DFT results

crystal, space group, functional, result
Fr2Cs2CuBr3, "Cmmm, #65", hybrid DFT (HSE06), formation energy -1.3 eV/atom
BaSe3, "Cmcm, #63", HISS, bulk modulus 20 GPa